DFT results

## DySiTe3 (space group P-31m, No. 162)
r2SCAN results
remark: 4f moments left out
net spin moment: 0.00 μ_B/atom